Calculated properties

Crystal; Case; Theory; Remark; Result
a-SiO2 (4.1 OH/nm²); reaction O-H* + Hf(MeCp)2Me2 → O-Hf(MeCp)2Me* + CH4 (Hf(MeCp)2Me2 = dimethylbis(methylcyclopentadienyl)hafnium), 1.45 nm² supercell; r²SCAN+rVV10; "one patch of a glass that a learned potential made; the slab has a lower form"; "H–C separation at the saddle point for the bond that forms 1.43 Å; Hf–O separation at the saddle point for the bond that forms 2.92 Å; d_TS(O–H) of the bond cleaved in the reaction 1.16 Å; d_TS(Hf–C) of the bond cleaved in the reaction 2.45 Å; lower bound on the imaginary frequency of the transition state 692 cm^-1; zero-point energy difference between the transition state and the separated reactants -0.02 eV"
β-Si3N4(0001) bearing 6.0 NH2 groups and 6.0 NH groups per nm²; reaction N-H* + SiMe3(NMe2) → N-SiMe2(NMe2)* + CH4 (first ligand exchange), 1.50 nm² surface cell; r²SCAN+rVV10; -; "TS distance between the H and C atoms that become bonded 1.64 Å; TS distance between the Si and N atoms that become bonded 1.89 Å; d(N–H) at the TS (bond cleaved) 1.14 Å; d(Si–C) at the TS (bond cleaved) 2.45 Å; lower bound on the imaginary frequency of the transition state 752 cm^-1"